First-principles data

compound  space group  functional  calculated minimum direct energy gap [eV]
AgGaSe2O8  C2/m, #12  TASK  2.577